DFT-PBEsol gives Cu2Te2S (C2/m) (-1.5% biaxial strain in the (001) plane) a lowest zone-center optical phonon frequency (negative if imaginary) of 34.48 cm-1.
rVV10 predicts that ordered SnS1.5Se0.5 (P-1) (+1.6% biaxial strain in the (100) plane) has a lowest zone-center optical phonon frequency (negative if imaginary) of 59.98 cm-1.
hybrid DFT (HSE06) predicts that Ba3InO4F (I4/mcm) has a lowest zone-center optical phonon frequency (negative if imaginary) of -56.12 cm-1.
DFT-PBEsol predicts that Hf2ScN (P63/mmc) (on the lattice of Hf2InN) has a lowest zone-center optical phonon frequency (negative if imaginary) of 40.55 cm-1.
DFT (LDA) gives ScSn (Cmcm) a lowest zone-center optical phonon frequency (negative if imaginary) of 72.54 cm-1.
DFT (r2SCAN) gives chalcopyrite MgGeP2 (+0.75% shear strain between [100] and [001]) a lowest zone-center optical phonon frequency (negative if imaginary) of 114.8 cm-1.
DFT (r2SCAN) gives In2SnBi2 (C2/m) a lowest zone-center optical phonon frequency (negative if imaginary) of 17.03 cm-1.
DFT-PBEsol gives BeZn2Te3 (Cmc21) a lowest zone-center optical phonon frequency (negative if imaginary) of 46.12 cm-1.
DFT (LDA) predicts that CoAuP (P4/nmm) has a lowest zone-center optical phonon frequency (negative if imaginary) of 68.67 cm-1.
r2SCAN+D3(BJ) gives HfSeTe (P3m1) (at 3 GPa) a lowest zone-center optical phonon frequency (negative if imaginary) of 24.45 cm-1.
SevenNet-l3i5 (machine-learned potential) gives KRbO (P4/nmm) a lowest zone-center optical phonon frequency (negative if imaginary) of -53.99 cm-1.
DFT-PBEsol gives HfZrPb (P4/nmm) a lowest zone-center optical phonon frequency (negative if imaginary) of 58.03 cm-1.
PET-MAD-S 1.6 (machine-learned potential) gives V5Mg (Cmmm) (on the lattice of V5Al) a lowest zone-center optical phonon frequency (negative if imaginary) of 81.58 cm-1.
HSE12 gives ZnGaAlSeTe3 (P1) (on the lattice of ZnInAlSeTe3) a lowest zone-center optical phonon frequency (negative if imaginary) of 64.73 cm-1.
vdW-DF predicts that TiAuZnSn (Pmmm) has a lowest zone-center optical phonon frequency (negative if imaginary) of 41.51 cm-1.
rVV10 gives SnTe (Pnma) (-1% biaxial strain in the (100) plane) a lowest zone-center optical phonon frequency (negative if imaginary) of 13.46 cm-1.
DFT-PBEsol gives ordered Sc0.5In0.25Ga0.25N (P4mm) a lowest zone-center optical phonon frequency (negative if imaginary) of -88.22 cm-1.
PET-OMAD-S (machine-learned potential) predicts that Ti5AlC2 (P-6m2) has a lowest zone-center optical phonon frequency (negative if imaginary) of 75.23 cm-1.
DFT (r2SCAN) predicts that BaMg2O3 (Immm) (at 2 GPa) has a lowest zone-center optical phonon frequency (negative if imaginary) of 117.7 cm-1, a lattice thermal conductivity at 300 K, averaged over x, y and z of 11.55 W/m·K and an orientation-averaged phonon thermal conductivity at 300 K for isotopically pure material of 11.80 W/m·K.
DFT (LDA) predicts that La2MgZnN (P4/mmm) (at 3 GPa) has a lowest zone-center optical phonon frequency (negative if imaginary) of 46.47 cm-1.
DFT-PBEsol gives zircon-type ScVO4 (I41/amd) (at 6 GPa) a lowest zone-center optical phonon frequency (negative if imaginary) of 58.14 cm-1, a relative permittivity εr (electronic contribution, averaged over directions) of 5.160, a long-wavelength refractive index n∞ averaged over polarisation directions of 2.272 and a birefringence (ne − no) of 0.201.
DFT-PBEsol gives ScTaO4 (I-4m2) (-2.25% uniaxial strain along [001]) a lowest zone-center optical phonon frequency (negative if imaginary) of 102.8 cm-1, a lattice thermal conductivity at 300 K, averaged over x, y and z of 13.96 W/m·K, a κph(300 K) perpendicular to the c axis of 18.69 W/m·K and an orientation-averaged phonon thermal conductivity at 300 K for isotopically pure material of 13.97 W/m·K.
hybrid DFT (HSE06) gives Ti2RhZn (Fm-3m) a lowest zone-center optical phonon frequency (negative if imaginary) of 95.08 cm-1.
MACE-MPA-0 (machine-learned potential) gives LaYPt2 (Amm2) a lowest zone-center optical phonon frequency (negative if imaginary) of 63.08 cm-1.